Q: What does rev-vdW-DF2 give for the band of the Si-O stretch of OH bonded to Si (mixed with the motion of the slab's own bonds; the lower in wavenumber of 2 such; 2 modes per cell) at the reacting site before the step O-H* + O-HfBr3* → (O)2HfBr2* + HBr (earlier: HfBr4 binds at O-H and loses Br as HBr) on a-SiO2 surface at a coverage of 4.1 OH/nm² (computational cell 1.5 nm² in area) (remark: one small patch, and a learned potential made the glass)?
A: The mean internuclear distance r of the bonds taking part in the stretch is 1.623 Å.

Task: estimate the HISS result for H_i in the interfacial region of Al2O3 on Ge(001) (0.5 Å into the amorphous Al2O3 from interface 2, the lower (001) face of Ge against Al2O3, bonded to 1 O at charge +1, bonded to 1 O at charge -1) (remark: one site in one model; one charge is only metastable; the H stays a proton, with its electrons on the stack's own atoms; not converged with the cell's size; the same calculation in HSE06 missed its lab check).
Answer: thermodynamic transition level ε(0/-1) relative to the Ge valence band maximum -0.27 eV